| Crystal | Case | Method | Remark | Arrhenius activation energy for desorption of the gaseous product at 250 °C [eV] | log10 of the product desorption prefactor in s⁻¹ (250 °C) | log10 k$_{des}$ (k$_{des}$ in s⁻¹) for the gaseous product at 250 °C |
|---|---|---|---|---|---|---|
| (101) face of α-cristobalite (SiO$_{2}$) bearing 4.9 single silanol groups per square nanometer | reaction OH* + aniline → NHPh* + H2O, lateral cell area 1.63 nm², under 10 Pa of gas | transition-state theory on r2SCAN+rVV10 | not checked against measurements | 0.51 | 16.1 | 11.2 |